## a free-standing (101) film of 6 cation layers cut from polar orthorhombic (Pca21) HfO2, polar axis c, bare
r2SCAN+rVV10 results
remark: not checked against measurements; it may have no barrier to the lower form; only metastable; the k-mesh can miss a band edge
electron affinity (from the bulk band edge, polarization's positive face): 0.78 eV
electron affinity (from the bulk band edge, polarization's negative face): 2.86 eV